r2SCAN run on Ru2TiGe (Fm-3m), (331) surface finished: work function = 4.28 eV
r2SCAN run on Lu15W8MoO48 (#1) finished: formation energy = -3.20 eV per atom
r2SCAN run on Co2Ni5In (#139), elements: metals finished: energy of the cheapest swap of two unlike atoms = 0.17 eV
r2SCAN run on HoRh2P2 (#139) finished: shear modulus = 81 GPa, Young's modulus = 213 GPa